Calculations on Se at the O position (next to 4 Y) in Y6MoO12 (R-3, rhombohedral) (1-in-36 replacement) with HSE06 (remark: doubtful: the cell isn't fully relaxed) yield a substitution energy of 5.73 eV. With PBEsol, we obtain for As at the Ge position in Sr3GeO (Imma, orthorhombic) (1-in-8 replacement) a substitution energy of -0.72 eV. With PET-OMat-S (machine-learned potential), we obtain for Rh substituting for Ge in MnGaGe (P4/nmm) (1 in 8) a substitution energy of -0.10 eV. Calculations on Li substituting for Zn (site 4 of 5) in Zn8S5Se3 (Pmm2) (1 in 16) with N12 (remark: doubtful: it includes the strain energy of another functional's geometry) yield a substitution energy of 0.57 eV. Calculations on Mo at the Ga position in gallium phosphide (1-in-16 replacement) with r2SCAN+D3(BJ) yield a substitution energy of 2.44 eV. Calculations on Ag at the Al position (site 4 of 4) in Mo3Al8 (C2/m, monoclinic) (1-in-24 replacement) with r2SCAN+SOC yield a substitution energy of 2.13 eV. Calculations on Ni at the Fe position in NbFeRh6 (P4/mmm, tetragonal) (1-in-4 replacement) with PBEsol yield a substitution energy of 0.54 eV. Calculations on Ge at the Sn position (site 1 of 7) in Co2Sn13 (P-1, triclinic) (1-in-26 replacement) with r2SCAN yield a substitution energy of -0.04 eV. With PET-MAD-S 1.6 (machine-learned potential), we obtain for Mg substituting for In in InSnSb (P3m1) (1 in 9) a substitution energy of -0.07 eV. With BEEF-vdW, we obtain for Ir at the Co position in Hf3Co2Cu3 (P31m, trigonal) (1-in-6 replacement) (remark: doubtful: it includes the strain energy of another functional's geometry) a substitution energy of -0.70 eV. With LDA, we obtain for Se at the In position in wurtzite indium arsenide (1-in-18 replacement) (remark: doubtful: it includes the strain energy of another functional's geometry) a substitution energy of 2.36 eV. With r2SCAN, we obtain for Zn at the Cu position in YCu3Se3 (R-3, rhombohedral) (1-in-12 replacement) a substitution energy of 1.04 eV. With PBEsol, we obtain for Mn at the Ru position in RuCo2NiAl4 (P4/mmm, tetragonal) (1-in-4 replacement) a substitution energy of 0.92 eV. Calculations on Hg at the Al position (site 2 of 2) in ordered Sc0.4Ga0.2Al0.4N (R3m, rhombohedral) (1-in-8 replacement) with r2SCAN+rVV10 yield a substitution energy of 7.97 eV. Calculations on Ge at the O position in 2H-barium nickelate (1-in-18 replacement) with r2SCAN+rVV10 yield a substitution energy of 3.15 eV. Calculations on Ga at the Au position (site 1 of 2) in YAu3 (Pmmn, orthorhombic) (1-in-24 replacement) with HSE06 (remark: doubtful: it includes the strain energy of another functional's geometry) yield a substitution energy of 0.17 eV. Calculations on In at the Zn position in KZnSb (P-6m2, hexagonal) (1-in-8 replacement) with MACE-MPA-0 (machine-learned potential) yield a substitution energy of 0.58 eV. With PBEsol, we obtain for Ag at the Bi position (site 1 of 2) in monoclinic barium bismuthate (C2/m, monoclinic) (1-in-6 replacement) a substitution energy of 2.74 eV. With r2SCAN+SOC, we obtain for Cd at the Zn position in wurtzite-stannite Ag2ZnGeS4 (1-in-4 replacement) (remark: doubtful: it includes the strain energy of another functional's geometry) a substitution energy of 0.27 eV. With r2SCAN, we obtain for vanadium at the Ta position in trirutile-type nickel tantalate (1-in-8 replacement) a substitution energy of 2.52 eV. With HSE06+D3(BJ), we obtain for Si at the Ga position (site 1 of 6) in ordered GaTe0.5S0.5 (Cm, monoclinic) (1-in-18 replacement) (remark: doubtful) a substitution energy of 1.83 eV. With r2SCAN, we obtain for Cu at the Mg position in MgRh3B (C2, monoclinic) (1-in-6 replacement) a substitution energy of 1.38 eV. Calculations on vanadium at the Ti position in TiCo4Au (F-43m, cubic) (1-in-4 replacement) with PBEsol (remark: doubtful) yield a substitution energy of 1.18 eV. With PET-OMat-S (machine-learned potential), we obtain for Zn substituting for B (site 1 of 5) in MgB7 (Imma) (1 in 28) a substitution energy of 3.39 eV.